DFT results

RPBE//rev-vdW-DF2 gives MoI2* → MoI* + I* on Mo(110) precovered with 10.7 N/nm² (1.12 nm² surface supercell) (remark: the surface itself rearranges; the layer has a lower arrangement that the search missed; the barrier may be too high, as the path starts above the reactants' lowest state; the layer rearranges into a higher form than its reference, and a lower one may exist) an activation barrier from the adsorbed reactant of 2.18 eV.
r²SCAN+rVV10//rev-vdW-DF2 gives the reaction CH4* → CH3* + H* on Ru(0001) precovered with 13.8 CH per nm² (1.02 nm² cell) (remark: the same calculation in rev-vdW-DF2 missed its lab check on clean surfaces' barriers) an activation barrier from the adsorbed reactant of 1.80 eV, a reverse activation barrier from the separately adsorbed products of 0.25 eV, an energy of the transition state relative to the gas-phase reactant of 1.64 eV and an energy of the transition state less that on the clean surface, both relative to the gas of 1.20 eV.